First-principles data

crystal  space group  functional  B_0 [GPa]  measured
Ru-Ga compound Ru3Ga  P6_3/mmc  SevenNet-l3i5 (machine-learned potential)  254  -
ordered ZnSe0.2Te0.8  Imm2  PET-OMat-S (machine-learned potential)  44  -
Ag-Cu-Al compound AgCuAl  C2/m  PET-OMat-S (machine-learned potential)  103  -
LiGaSeS  Cm  PET-OMAD-S (machine-learned potential)  38  -
Cd-In compound CdIn2  C2/m  PBEsol  43  -
Ga2Al2SbAs3  Fmm2  PET-MAD-S 1.6 (machine-learned potential)  63  -
Ta2NbCN2  Amm2  MACE-MPA-0 (machine-learned potential)  284  -
YLuSc2O6  R3  PBEsol  168  -
Fe-Co-Pd compound FeCo2Pd  P4mm  PET-OMat-S (machine-learned potential)  166  -
TaVF  Cm  LDA  169  -
tetragonal SrTiO3  I4/mcm  PBEsol  182  SrTiO3 (Pm-3m): bulk modulus = 172 GPa
In5P2AsSb2  R3m  MACE-MPA-0+D3(BJ) (machine-learned potential)  53  -
ordered Al0.75In0.25N  P-43m  PBEsol  183  -
zinc scandium gallium oxide (ZnScGaO4)  Imma  MACE-MPA-0+D3(BJ) (machine-learned potential)  174  -
rhenium cobalt phosphide (ReCoP)  Pnma  PBE  277  -
Ga2AlBN2P2  Pm  PET-OMat-S (machine-learned potential)  123  -